Compound & Symmetry & Method & B0 [GPa] \\
\hline
orthorhombic CdHgZnS3 & Imm2 & PBEsol & 66 \\
orthorhombic SnSi5 & Cmc21 & r2SCAN & 73 \\